formula; system; method; remark; result
Al-doped 4H-SiC (P6₃mc, 3.0×10²¹ cm⁻³, 6.25% of C sites substituted); ordered array of neutral impurities on hexagonal (h) sites, 4 nearest-neighbor Si, pure host's r2SCAN lattice, local symmetry 3m, spin-orbit coupling neglected; LAK on r2SCAN geometries; "not checked against measurements; another form is close in energy, and other methods may prefer it; the conduction band edge is ill-defined"; "shift on doping of the fourth-lowest level into which the conduction band edge splits (minority spin) -0.092 eV; spectral weight of the fourth-lowest level into which the conduction band edge splits (minority spin) 11 %; shift on doping of the fifth-lowest level into which the conduction band edge splits (minority spin) 0.215 eV; spectral weight of the fifth-lowest level into which the conduction band edge splits (minority spin) 11 %; shift on doping of the sixth-lowest level into which the conduction band edge splits (minority spin) 0.351 eV; spectral weight of the sixth-lowest level into which the conduction band edge splits (minority spin) 32 %"
P-doped 4H-SiC (P6₃mc, 3.0×10²¹ cm⁻³, 6.25% of C sites substituted); ordered array of neutral impurities on hexagonal (h) sites, 4 nearest-neighbor Si, pure host's r2SCAN lattice, local symmetry 3m, spin-orbit coupling neglected; r²SCAN; "not checked against measurements; another form is close in energy, and other methods may prefer it; its carriers are neither clearly free nor bound; the conduction band edge is ill-defined"; "shift on doping of the fourth-lowest level into which the conduction band edge splits 0.163 eV; spectral weight of the fourth-lowest level into which the conduction band edge splits 17 %"